Calculated properties

crystal; symmetry; system; functional; calculated band-gap energy [eV]; expt.
orthorhombic Pt₃Al₅; Cmmm; -; PBEsol; 0.0; -
rhombohedral Pb₃In₄O₉; R32; -; HSE06; 2.9; -
monoclinic Pb₃Zn₄Te₇; Cm; -; HSE06; 1.4; -
LiRuO3; R-3c; -; PBEsol; 0.0; -
tetragonal Pt₆AgAu; P4/mmm; -3% isotropic strain within the (001) plane; r2SCAN; 0.0; -
triclinic La₄GeP₂Se; P1̄; -; HSE06; 0.0; -
trigonal MgGeTeO₆; P312; lattice fixed to that of CdGeTeO₆; PBEsol+D3; 2.1; -
monoclinic C₆H₃F₃; C2/c; under an applied pressure of 3 GPa; MN12-SX; 5.4; -
C12H12N2S2; P-1; at 3 GPa; HSE06+D3; 3.2; -
In4GaP4As; R3m; on the lattice of In4GaP4Sb; SOGGA11; 0.0; -
Nb2C; P-3m1; +2.25% biaxial strain in the (10-10) plane, other dimensions held; r2SCAN; 0.0; unstrained NbC0.5 (alloy, orthorhombic): band gap 0 eV (a metal, no gap)
orthorhombic STe₂; Fmm2; -; HSE06+D3(BJ); 0.0; -
chalcopyrite AgGaS2; I-42d; -; HSE06; 2.3; band gap 2.55 eV (chalcopyrite)
hexagonal chromium heminitride; -; under an applied pressure of 4 GPa; r2SCAN; 0.0; Cr2N (P-31m) at ambient pressure: band gap 0 eV (metallic, no gap)
B2 PdAl; -; -; MS1; 0.0; -
BaSrNH; Cm; +1% biaxial strain in the (010) plane; r2SCAN; 2.2; -